First-principles data

## SnGeO4 [Cmmm], +0.8% uniaxial strain along [100]
DFT-PBE results
cell parameter a: 6.579 Å
unit-cell parameter b: 6.652 Å
cell length c: 3.075 Å
mass density: 6.300 g/cc
mean nearest-neighbour distance: 1.958 Å
minimum first-shell distance around Sn: 2.056 Å

## Fe3AlH [Pm-3m], -2.4% uniaxial strain along [110]
DFT (LDA) results
D(E) averaged from about 0.2 eV below to about 0.2 eV above EF: 1.005 states/eV per atom
spin polarisation near the Fermi level: -53.14 %
maximum site-projected spin moment: 1.955 μ_B

## ordered InSe0.5S0.5 [P-6m2]
rev-vdW-DF2 results
formation energy: -0.5 eV per atom

## α-germanium telluride, -1.6% isotropic strain within the (0001) plane
MACE-MPA-0 (machine-learned potential) results
min. optical phonon freq. at Γ (imag. as negative): 120.9 cm-1

## IrCuAl2 [P63mc], +2.4% uniaxial strain along [1-100]
SevenNet-0 (machine-learned potential) results
elastic strain energy: 2.388 meV atom⁻¹
uniaxial stress (+ tensile, − compressive): 2.164 GPa

## Ga2Al2NP3 [Pm]
GFN1-xTB (tight binding) results
speed of sound (longitudinal, polycrystalline): 6.240 km/s
speed of sound (shear waves, polycrystal): 3.481 km/s
Debye temperature from elastic constants: 430.0 K

## LiH2N [P42/ncm]
PBE+D3(BJ) results
min. optical phonon freq. at Γ (imag. as negative): 137.1 cm-1
⟨ε∞⟩: 3.028
n∞ (orientational average): 1.740
birefringence Δn (ne − no): -0.046

## AgMnNiF6 [P42nm]
PBE+U results
maximum site-projected spin moment: 4.310 μ_B

## E-phase TiNiSi
DFT-PBEsol results
D(E) averaged from about 0.4 eV below to about 0.4 eV above EF: 0.527 states/eV per atom

## HfSnSi2O8 [I-4m2], -1.5% uniaxial deformation along [001], cell otherwise fixed
DFT-PBEsol results
mean nearest-neighbour distance: 1.713 Å
minimum first-shell distance around Sn: 2.102 Å
largest Sn–ligand distance in the first coordination shell: 2.242 Å

## AuInCr4S8 [F-43m]
DFT (r2SCAN) results
magnetization M: 0.9 μ_B/atom

## In3GaP4 [R3m], +2% uniaxial strain along [0001]
GFN1-xTB (tight binding) results
cell volume per atom: 26 A^3/atom